a shorted capacitor of polar (Pca21) Hf0.5Zr0.5O2 (001) between N-ended TiN(111) electrodes, 8 cation planes thick, ordered alloy, rock-salt TiN strained to fit the film, abrupt single-domain model, polarization counted from cubic fluorite, with 1/2 O added for each outermost cation at its top interface, polarized away from the top interface
functional: r²SCAN+rVV10
remark: not checked against measurements; an electrode reconstructed
polarisation perpendicular to the film for its central atomic structure at E = 0, relative to Fm-3m fluorite: 65.0 μC/cm2
dielectric displacement at the film centre: 68.2 μC/cm2
out-of-plane strain at the film center relative to bulk with the same in-plane lattice parameters: -0.6 %